LC-ωPBE-D3(BJ)/SMD//B3LYP-D4 with no outer waters run on the aqueous equilibrium [Ru(OH)4(H2O)2] + H3PO4 ⇌ [Ru(H2PO4)(OH)3(H2O)2] + H2O, ligand, in any protonation state: phosphate (remark: not checked against measurements, and ωB97M-V/SMD's mean absolute error on binding constants is 9.3 log units) finished: log10 equilibrium constant (25 °C) = 9.3
r2SCAN-D4/SMD//B3LYP-D4 with no outer waters run on aqueous complexation reaction [Ge(OH)₆]²⁻ + C₂H₅NO₂ = [Ge(C₂H₃NO₂)(OH)₄]²⁻ + 2 H₂O, ligand, in any protonation state: acetohydroxamate (remark: not checked against measurements, and ωB97M-V/SMD's mean absolute error on binding constants is 9.3 log units) finished: log10 equilibrium constant (25 °C) = 9.0
ωB97M-V/SMD//B3LYP-D4 with 12 explicit outer waters run on reaction [CrO₂(OH)₂] + C₂H₄O₂ ⇌ [CrO₃(C₂H₄O₂)] + H₂O in aqueous solution, ligand, in any protonation state: acetate (remark: not checked against measurements, and ωB97M-V/SMD's mean absolute error on binding constants is 2.5 log units; a species often fell apart among outer waters; a species may have a lower form) finished: log10 equilibrium constant (25 °C) = -7.3, Δ_rG⦵(25 °C) = 41.4 kJ mol⁻¹
ωB97M-V/SMD//B3LYP-D4 with no outer waters run on reaction [Sb(C₂H₃O₂)(OH)₂(H₂O)] + C₂H₄O₂ ⇌ [Sb(C₂H₃O₂)₂(OH)(H₂O)] + H₂O in aqueous solution, ligand, in any protonation state: acetate (remark: not checked against measurements, and ωB97M-V/SMD's mean absolute error on binding constants is 9.3 log units) finished: log10 equilibrium constant (25 °C) = -2.0, Δ_rG⦵(25 °C) = 11.1 kJ mol⁻¹
ωB97M-V/SMD//B3LYP-D4 with 12 explicit outer waters run on the aqueous equilibrium [Ge(OH)5]⁻ + C6H6O ⇌ [Ge(C6H5O)(OH)4]⁻ + H2O, ligand, in any protonation state: phenolate (remark: not checked against measurements, and ωB97M-V/SMD's mean absolute error on binding constants is 2.5 log units) finished: log10 equilibrium constant (25 °C) = 1.0, Δ_rG⦵(25 °C) = -5.9 kJ mol⁻¹
r2SCAN-D4/SMD//B3LYP-D4 with no outer waters run on aqueous complexation reaction [Ge(C₃H₂O₄)(OH)₄]²⁻ + C₃H₄O₄ = [Ge(C₃H₂O₄)₂(OH)₂]²⁻ + 2 H₂O, ligand, in any protonation state: malonate (remark: not checked against measurements, and ωB97M-V/SMD's mean absolute error on binding constants is 9.3 log units) finished: log10 equilibrium constant (25 °C) = 9.7
LC-ωPBE-D3(BJ)/SMD//B3LYP-D4 with no outer waters run on the aqueous equilibrium [RuO(OH)4] + C2H5NO2 ⇌ [RuO3(C2H5NO2)(H2O)] + H2O, ligand, in any protonation state: glycinate (remark: not checked against measurements, and ωB97M-V/SMD's mean absolute error on binding constants is 9.3 log units) finished: log10 equilibrium constant (25 °C) = 1.2
ωB97M-V/SMD//B3LYP-D4 with 12 explicit outer waters plus a DLPNO-CCSD(T) correction found without them run on aqueous complexation reaction [Ge(OH)₆]²⁻ + C₇H₆O₃ = [Ge(C₇H₄O₃)(OH)₄]²⁻ + 2 H₂O, ligand, in any protonation state: salicylate (remark: not checked against measurements, and ωB97M-V/SMD's mean absolute error on binding constants is 2.5 log units) finished: log10 equilibrium constant (25 °C) = 13.8
r2SCAN-D4/SMD//B3LYP-D4 with 12 explicit outer waters run on aqueous equilibrium [Hf(OH)4(H2O)2] + C4H4O4 + H2O ⇌ [Hf(C4H2O4)(OH)2(H2O)5], ligand, in any protonation state: maleate (remark: not checked against measurements, and ωB97M-V/SMD's mean absolute error on binding constants is 2.5 log units) finished: log10 equilibrium constant (25 °C) = 8.2
LC-ωPBE-D3(BJ)/SMD//B3LYP-D4 with no outer waters run on reaction [Hf(OH)₄(H₂O)₂] + C₆H₁₅NO₃ ⇌ [Hf(C₆H₁₂NO₃)(OH)(H₂O)₂] + 3 H₂O in aqueous solution, ligand, in any protonation state: triethanolamine (remark: not checked against measurements, and ωB97M-V/SMD's mean absolute error on binding constants is 9.3 log units) finished: log10 equilibrium constant (25 °C) = 10.0
PBE0-D3(BJ)/SMD//B3LYP-D4 with 12 explicit outer waters run on reaction [MoO(OH)₃(H₂O)] + C₂H₅NO₂ ⇌ [MoO(C₂H₄NO₂)(OH)₂(H₂O)] + H₂O in aqueous solution, ligand, in any protonation state: glycinate (remark: not checked against measurements, and ωB97M-V/SMD's mean absolute error on binding constants is 2.5 log units) finished: log10 equilibrium constant (25 °C) = 0.2
r2SCAN-D4/SMD//B3LYP-D4 with 12 explicit outer waters run on reaction [Sb(OH)₃] + H₄SiO₄ ⇌ [Sb(H₃SiO₄)(OH)₂] + H₂O in aqueous solution, ligand, in any protonation state: silicate (remark: not checked against measurements, and ωB97M-V/SMD's mean absolute error on binding constants is 2.5 log units) finished: log10 equilibrium constant (25 °C) = 0.0
ωB97M-V/SMD//B3LYP-D4 with 12 explicit outer waters run on the aqueous equilibrium [Sn(SO4)(OH)2(H2O)3] + HSO4⁻ + H⁺ ⇌ [Sn(HSO4)(SO4)(OH)(H2O)3] + H2O, ligand, in any protonation state: sulfate (remark: not checked against measurements, and ωB97M-V/SMD's mean absolute error on binding constants is 2.5 log units) finished: log10 equilibrium constant (25 °C) = -2.9, Δ_rG⦵(25 °C) = 16.8 kJ mol⁻¹
ωB97M-V/SMD//B3LYP-D4 with no outer waters run on reaction [Sb(OH)₃] + C₁₀H₁₆N₂O₈ ⇌ [Sb(C₁₀H₁₃N₂O₈)] + 3 H₂O in aqueous solution, ligand, in any protonation state: ethylenediaminetetraacetate (remark: not checked against measurements, and ωB97M-V/SMD's mean absolute error on binding constants is 9.3 log units) finished: log10 equilibrium constant (25 °C) = 12.9, Δ_rG⦵(25 °C) = -73.6 kJ mol⁻¹
ωB97M-V/C-PCM//B3LYP-D4 with no outer waters run on reaction [As(C₂H₄NO₂)(OH)₂] + C₂H₅NO₂ ⇌ [As(C₂H₄NO₂)₂(OH)] + H₂O in aqueous solution, ligand, in any protonation state: glycinate (remark: not checked against measurements, and ωB97M-V/SMD's mean absolute error on binding constants is 9.3 log units) finished: log10 equilibrium constant (25 °C) = -1.5
PBE0-D3(BJ)/SMD//B3LYP-D4 with no outer waters run on the aqueous equilibrium [B(C2H4NO2)(OH)2] + C2H5NO2 ⇌ [B(C2H4NO2)(C2H5NO2)(OH)2], ligand, in any protonation state: glycinate (remark: not checked against measurements, and ωB97M-V/SMD's mean absolute error on binding constants is 9.3 log units) finished: log10 equilibrium constant (25 °C) = -5.5
r2SCAN-D4/SMD//B3LYP-D4 with 12 explicit outer waters run on reaction [Zr(OH)₄(H₂O)₂] + C₉H₇NO ⇌ [Zr(C₉H₆NO)(OH)₃(H₂O)] + 2 H₂O in aqueous solution, ligand, in any protonation state: 8-hydroxyquinolinate (remark: not checked against measurements, and ωB97M-V/SMD's mean absolute error on binding constants is 2.5 log units) finished: log10 equilibrium constant (25 °C) = 9.0
LC-ωPBE-D3(BJ)/SMD//B3LYP-D4 with no outer waters run on the aqueous equilibrium [ReO3(OH)(H2O)] + C2H4O2 ⇌ [ReO3(C2H4O2)(OH)] + H2O, ligand, in any protonation state: acetate (remark: not checked against measurements, and ωB97M-V/SMD's mean absolute error on binding constants is 9.3 log units) finished: log10 equilibrium constant (25 °C) = -1.7
LC-ωPBE-D3(BJ)/SMD//B3LYP-D4 with no outer waters run on the aqueous equilibrium [ReO3(OH)(H2O)] + C2H5NO2 ⇌ [ReO3(C2H4NO2)(H2O)] + H2O, ligand, in any protonation state: glycinate (remark: not checked against measurements, and ωB97M-V/SMD's mean absolute error on binding constants is 9.3 log units) finished: log10 equilibrium constant (25 °C) = 4.4
ωB97M-V/SMD//B3LYP-D4 with 12 explicit outer waters plus a DLPNO-CCSD(T) correction found without them run on the aqueous equilibrium [TaF(OH)5]⁻ + HF ⇌ [TaOF2(OH)2(H2O)]⁻ + H2O (remark: not checked against measurements, and ωB97M-V/SMD's mean absolute error on binding constants is 2.5 log units) finished: log10 equilibrium constant (25 °C) = 12.4
r2SCAN-D4/SMD//B3LYP-D4 with 12 explicit outer waters run on reaction [Hf(OH)₄(H₂O)₂] + C₉H₇NO ⇌ [Hf(C₉H₆NO)(OH)₃(H₂O)] + 2 H₂O in aqueous solution, ligand, in any protonation state: 8-hydroxyquinolinate (remark: not checked against measurements, and ωB97M-V/SMD's mean absolute error on binding constants is 2.5 log units) finished: log10 equilibrium constant (25 °C) = 8.2
r2SCAN-D4/SMD//B3LYP-D4 with no outer waters run on [TiO(H₂O)₅]²⁺ + C₂H₅NO₂ = [Ti(C₂H₄NO₂)(OH)(H₂O)₃]²⁺ + 2 H₂O (aqueous), ligand, in any protonation state: acetohydroxamate (remark: not checked against measurements, and ωB97M-V/SMD's mean absolute error on binding constants is 9.3 log units) finished: log10 equilibrium constant (25 °C) = 7.1
PBE0-D3(BJ)/SMD//B3LYP-D4 with 12 explicit outer waters run on the aqueous equilibrium [WO3(H2SiO4)(H2O)]²⁻ + H4SiO4 ⇌ [WO2(H2SiO4)(H3SiO4)(OH)(H2O)]²⁻, ligand, in any protonation state: silicate (remark: not checked against measurements, and ωB97M-V/SMD's mean absolute error on binding constants is 2.5 log units) finished: log10 equilibrium constant (25 °C) = 3.5
ωB97M-V/C-PCM//B3LYP-D4 with no outer waters run on the aqueous equilibrium [Hf(C2H5NO2)(OH)2(H2O)3]²⁺ + C2H5NO2 ⇌ [Hf(C2H4NO2)(C2H5NO2)(OH)(H2O)3]²⁺ + H2O, ligand, in any protonation state: glycinate (remark: not checked against measurements, and ωB97M-V/SMD's mean absolute error on binding constants is 9.3 log units) finished: log10 equilibrium constant (25 °C) = 5.6
PBE0-D3(BJ)/SMD//B3LYP-D4 with 12 explicit outer waters run on [Ge(H₂SiO₄)(OH)₄]²⁻(aq) + H₄SiO₄(aq) ⇌ [Ge(H₃SiO₄)₂(OH)₄]²⁻(aq), ligand, in any protonation state: silicate (remark: not checked against measurements, and ωB97M-V/SMD's mean absolute error on binding constants is 2.5 log units) finished: log10 equilibrium constant (25 °C) = 0.5
ωB97M-V/SMD//B3LYP-D4 with no outer waters run on [VO₂(H₃PO₄)(H₂O)₃]⁺(aq) + H₃PO₄(aq) ⇌ [VO(H₂PO₄)(H₃PO₄)(OH)(H₂O)₂]⁺(aq) + H₂O, ligand, in any protonation state: phosphate (remark: not checked against measurements, and ωB97M-V/SMD's mean absolute error on binding constants is 9.3 log units) finished: log10 equilibrium constant (25 °C) = 3.9, Δ_rG⦵(25 °C) = -22.0 kJ mol⁻¹
ωB97M-V/SMD//B3LYP-D4 with 12 explicit outer waters run on reaction [MoO(OH)₃(H₂O)] + C₂H₂O₄ ⇌ [MoO(C₂O₄)(OH)(H₂O)₂] + H₂O in aqueous solution, ligand, in any protonation state: oxalate (remark: not checked against measurements, and ωB97M-V/SMD's mean absolute error on binding constants is 2.5 log units) finished: log10 equilibrium constant (25 °C) = 7.7, Δ_rG⦵(25 °C) = -44.2 kJ mol⁻¹
ωB97M-V/SMD//B3LYP-D4 with no outer waters run on [Zr(OH)₂(H₂O)₆]²⁺ + C₂H₄O₃ = [Zr(C₂H₃O₃)(OH)(H₂O)₅]²⁺ + 2 H₂O (aqueous), ligand, in any protonation state: glycolate (remark: not checked against measurements, and ωB97M-V/SMD's mean absolute error on binding constants is 9.3 log units) finished: log10 equilibrium constant (25 °C) = 5.1, Δ_rG⦵(25 °C) = -29.0 kJ mol⁻¹
DLPNO-CCSD(T)/CBS//B3LYP-D4 plus ωB97M-V/SMD solvation with no outer waters and a literature proton hydration energy run on reaction [Nb(SO₄)(OH)₃(H₂O)₂] + HSO₄⁻ + H⁺ ⇌ [NbO(HSO₄)(SO₄)(H₂O)₃] + H₂O in aqueous solution, ligand, in any protonation state: sulfate (remark: not checked against measurements, and ωB97M-V/SMD's mean absolute error on binding constants is 9.3 log units) finished: log10 equilibrium constant (25 °C) = 4.2
r2SCAN-D4/SMD//B3LYP-D4 with no outer waters run on association of [SiO(OH)₃]⁻ with C₉H₇NO in aqueous solution, yielding [Si(C₉H₆NO)(OH)₄]⁻, ligand, in any protonation state: 8-hydroxyquinolinate (remark: not checked against measurements, and ωB97M-V/SMD's mean absolute error on binding constants is 9.3 log units) finished: log10 equilibrium constant (25 °C) = -3.5